Calculated properties

| compound | case | theory | remark | mean length of the bonds involved in the stretch [Å] |
|---|---|---|---|---|
| (101) surface of α-cristobalite SiO2 with 4.9 Q³ silanols/nm² | band of the N-N stretch of NH bonded to Hf and N (mixed with the symmetric N-C stretch of CH3 bonded to N; rock of CH3 bonded to N; one mode per cell) at the reacting site after the step O-HfCl3* + Me2NNH2 → O-HfCl2(NHNMe2)* + HCl (earlier: HfCl4 binds at O-H and loses Cl as HCl), 1.6 nm² cell | GGA-PBEsol | the product may have lower forms | 1.411 |